Calculated properties

Within DD-RSH-CAM, the point defect Ti$_{\mathrm{i}}$ in corundum (alumina) (remark: a lower state may be missing; the guest may have taken a host atom's site; this method missed its lab check on levels) is found to have a zero-phonon line energy E$_{ZPL}$ for capture of an electron by the defect with charge +4 of 6.30 eV, a Franck-Condon shift d$_{FC}$ for capture of an electron by a center of charge +4 of 1.48 eV, a ⟨ħω⟩ (e⁻ capture, initial q = +4) of 95 meV, a lower bound to the Huang-Rhys S factor for electron capture at a centre in charge state +4 of 15.6, a classical barrier for nonradiative electron capture in the +4 charge state of 3.92 eV and a free-to-bound emission peak (radiative electron capture, initial q = +4) of 4.82 eV.
Within ωB97M-V/SMD//B3LYP-D4 with no outer waters, the neutral complex [WO$_{2}$(C$_{2}$H$_{4}$NO$_{2}$)(OH)(H$_{2}$O)] in water (distorted octahedral, singlet, ligand bound by 1 amine N and 1 carboxyl O; ligand, in any protonation state: glycinate) is found to have a HOMO level of -10.525 eV, a lowest virtual orbital energy ε$_{L}$ (possibly a diffuse state) of 0.574 eV, an implicit-solvent free energy of solvation of -190.1 kJ mol⁻¹ and a dipole magnitude of 15.75 D.
Within transition-state theory on rev-vdW-DF2//r2SCAN+rVV10, (cyclopentadienyl)tris(dimethylamido)hafnium adsorbed on a full inhibitor layer of benzotriazole (bound by benzotriazole + OH* → C6H4N3* + H2O; 2.1 per nm²), less one molecule per cell, on a-SiO$_{2}$ slab with 4.1 surface OH per nm² (1.45 nm² cell) (remark: not checked against measurements; one patch of a glass that a learned potential made; the reference layer relaxed to a lower form; the slab has a lower form; with estimated vibrations) is found to have a k$_{B}$ T² d ln k$_{des}$/dT for molecular desorption at 250 °C of 0.76 eV, a base-10 logarithm of the rate constant for desorption of the intact molecule in s⁻¹ at 150 °C of 10.1, a base-10 logarithm of the rate constant for desorption of the intact molecule in s⁻¹ at 250 °C of 11.8 and a base-10 logarithm of the rate constant for desorption of the intact molecule in s⁻¹ at 350 °C of 13.0.
Within harmonic transition-state theory on r2SCAN+rVV10//rev-vdW-DF2, the reaction SiHI* → SiH* + I* on Si-terminated ZrSi2(021) (axes c < a < b) (remark: the same calculation in rev-vdW-DF2 missed its lab check on barriers) is found to have a base-10 logarithm of the forward reaction rate constant in s⁻¹ at 200 °C of 10.3, a base-10 logarithm of the forward reaction rate constant in s⁻¹ at 300 °C of 10.6, a base-10 logarithm of the forward reaction rate constant in s⁻¹ at 400 °C of 10.9 and a common logarithm of the rate constant of the back reaction in s⁻¹ per site, at 300 °C and unit coverages of 1.4.